Simulation summary

r2SCAN shifted to the HSE06 gap run on CuScOSe (space group #129) finished: refractive index at 589 nm (across c) = 3.18, refractive index at 589 nm (along c) = 3.08
r2SCAN shifted to the HSE06 gap run on Mg2HF3 (space group Amm2) finished: refractive index at 589 nm (along a) = 1.49, refractive index at 589 nm (along b) = 1.45, refractive index at 589 nm (along c) = 1.47
r2SCAN+U shifted to the HSE06 gap run on KMnCr2O8 (space group #2) finished: refractive index at 589 nm (at 34° from c) = 2.15, refractive index at 589 nm (at 30° from a) = 2.19, refractive index at 589 nm (nearly perpendicular to the ac plane) = 2.32
r2SCAN+U shifted to the HSE06 gap run on chromium orthovanadate (space group #12) finished: refractive index at 589 nm (along b) = 2.51, refractive index at 589 nm (at 30° from c) = 2.59, refractive index at 589 nm (at 47° from a) = 2.81
r2SCAN shifted to the HSE06 gap run on ScNbCo2Sb2 (space group #31) finished: refractive index at 589 nm (along a) = 5.63, refractive index at 589 nm (along b) = 5.73, refractive index at 589 nm (along c) = 5.67
r2SCAN+rVV10 shifted to the HSE06 gap run on K3TlCe2Se6 (space group C2/m) finished: refractive index at 589 nm (perpendicular to the ab plane) = 2.77, refractive index at 589 nm (along a) = 3.52, refractive index at 589 nm (along b) = 3.53
r2SCAN+rVV10 shifted to the HSE06 gap run on ordered PbSe0.2S0.8 (space group #12) finished: refractive index at 589 nm (at 17° from c) = 4.67, refractive index at 589 nm (along b) = 4.67, refractive index at 589 nm (at 12° from a) = 4.68
r2SCAN+rVV10 shifted to the HSE06 gap run on C15H11NO4S (space group #2) finished: refractive index at 589 nm (at 60° from c) = 1.57, refractive index at 589 nm (at 20° from b) = 2.08, refractive index at 589 nm (at 25° from a) = 2.24
r2SCAN+rVV10 shifted to the HSE06 gap run on ordered Na0.5Li0.5SrBr3 (space group #146) finished: refractive index at 589 nm (across c) = 1.77, refractive index at 589 nm (along c) = 1.76
r2SCAN shifted to the HSE06 gap run on Ba2LuCu3O6 (space group #123) finished: refractive index at 589 nm (across c) = 2.44, refractive index at 589 nm (along c) = 2.01
r2SCAN+rVV10 shifted to the HSE06 gap run on Cs5RbBi2 (space group P-6m2) finished: refractive index at 589 nm (across c) = 2.68, refractive index at 589 nm (along c) = 2.88
r2SCAN+U shifted to the HSE06 gap run on Zn2Mn2Nb2O9 (space group #165) finished: refractive index at 589 nm (across c) = 2.29, refractive index at 589 nm (along c) = 2.15
r2SCAN+rVV10 shifted to the HSE06 gap run on C14H10N4O4 (space group P-1) finished: refractive index at 589 nm (at 30° from a) = 1.47, refractive index at 589 nm (at 28° from c) = 1.83, refractive index at 589 nm (at 32° from b) = 1.98
r2SCAN+U shifted to the HSE06 gap run on RbCaUBr6 (space group #163) finished: refractive index at 589 nm (across c) = 1.75, refractive index at 589 nm (along c) = 1.73
r2SCAN+rVV10 shifted to the HSE06 gap run on Ba4SiI4 (space group #12) finished: refractive index at 589 nm (nearly perpendicular to the bc plane) = 1.96, refractive index at 589 nm (along b) = 2.09, refractive index at 589 nm (at 5° from c) = 2.18
r2SCAN shifted to the HSE06 gap with spin–orbit coupling run on SrCaCdBiAs (space group #36) finished: refractive index at 589 nm (along a) = 3.98, refractive index at 589 nm (along b) = 4.18, refractive index at 589 nm (along c) = 3.95